Calculated properties

crystal & case & theory & remark & solution energy (taking up β-Ga2O3 and giving off monoclinic ZrO2) [eV per Ga] \\
\hline
a free-standing (001) film of 6 cation layers cut from polar orthorhombic (Pca21) ZrO2 & polar axis c, 1×2 cell, with 2 × (OH⁻ added on the positive face and H⁺ added on the negative face), doped with 2 Ga for Zr and 1 O vacancy per 53 Å² cell, dopants in the outermost cation layer at the polarization's negative face & PBEsol on r2SCAN+rVV10 geometries & not checked against measurements & -0.046 \\